Zr4AlIn (#187) by PET-OMAD-S (machine-learned potential) -> E_f -0.3 eV per atom